Simulation summary

compound	space group	theory	volume [Å³/atom]
rhombohedral TiTa(PO4)3	R3c	r²SCANh	14
monoclinic La2BC	C2/m	DFT (PBEsol)	23